DFT results

| compound | space group | functional | result |
|---|---|---|---|
| MgMnF4 | P21/c | r2SCAN+U | energy above hull (E_hull) 7 meV/atom; mass per unit volume 3.59 g/cc |
| NbVO4 | Cmm2, no. 35 | r2SCAN+U | energy above hull (E_hull) 34 meV/atom; mass per unit volume 5.17 g/cc |
| Ga2TiO5 | Cmcm, no. 63 | r2SCAN meta-GGA | energy above hull (E_hull) 43 meV/atom; E_coh 5.58 eV per atom; mass per unit volume 5.00 g/cc |
| Cd2P3I | C2/c, no. 15 | r2SCAN meta-GGA | energy above hull (E_hull) 4 meV/atom; E_coh 2.59 eV per atom; mass per unit volume 5.08 g/cc; formation energy E_f calculated with spin–orbit coupling (SOC) -0.326 eV per atom |